r²SCAN gives Ti substituting for Ni at the coincidence interface of NiAl(110) with Ru(0001) (most stable site, one solute atom per 0.93 nm², matched at 8:15 surface cells, rotated by 30°, Ru strained by -0.2% and -2.2%) (remark: an idealized interface, with no sites tried inside the Ru) a shortest Ti-Ru distance from the solute of 2.22 Å, a shortest Ti-Ni distance from the solute of 2.59 Å, a shortest Ti-Al distance from the solute of 2.71 Å, a Bader charge of the Ti solute of 1.22 e, a Hirshfeld magnetic moment of the Ti solute of 0.00 μB and a Voronoi volume of the Ti solute of 14.5 Å³.